First-principles data

orthorhombic intermetallic Fe₄CoIr₇ in Cmmm, #65 was studied in PET-OMat-S (machine-learned potential) (remark: not the ground state), where its E_f equals 0.0 eV per atom.
Within vdW-DF2, Pd6ZnSi in I4/mmm (remark: doubtful: it includes the strain energy of another functional's geometry) is found to have an E_f of -0.1 eV per atom.
tetragonal ordered Y₄Ge₂.₅Sn₀.₅ in I-4, #82 was studied in OFR2, where its E_f equals -0.9 eV per atom.
SrBiO3 in R-3 was studied in HSE, where its E_f equals -1.8 eV per atom.